Calculated properties

PBEsol ΔSCF on r2SCAN+rVV10 geometries predicts that a surface Zr atom (bonded to 6 O, and to F of the adsorbate; 1.6 Å below the adsorbate-free surface's top heavy atom) beside intact adsorbed BF3 on hydroxylated monoclinic ZrO2(-111), with 4.5 bridging OH per nm² (coverage 0.75 per nm²) (remark: its lab check passed, but had no case like this; a bond of the surface opens; less sure for a transition metal in a compound) has an EB(Zr 3d5/2) − EB(substrate Zr 3d5/2) of 0.25 eV.